gaseous ReI4, name: rhenium tetraiodide by ωB97M-V//ωB97X-D3(BJ) (remark: not checked against measurements; probably a little low, as the bonds to iodine come out too short) -> EA_vert 3.02 eV, vertical electron detachment energy of the anion 4.24 eV
gaseous CrO2Cl2, name: dichlorodioxochromium by CCSD(T)//ωB97X-D3(BJ) (remark: not checked against measurements; a large triples correction) -> EA_vert 3.07 eV, AEA 3.63 eV, vertical electron detachment energy of the anion 3.85 eV
gaseous ZnI2, name: zinc diiodide by B2GP-PLYP-D3(BJ)//ωB97X-D3(BJ) (remark: not checked against measurements; probably a little low, as the bonds to iodine come out too short) -> EA_vert 0.38 eV, vertical electron detachment energy of the anion 2.26 eV
gaseous Ir(iPr-amd), name: (N,N'-diisopropylacetamidinato)iridium by B2GP-PLYP-D3(BJ)//ωB97X-D3(BJ) (remark: not checked against measurements; spin-contaminated) -> EA_vert 0.23 eV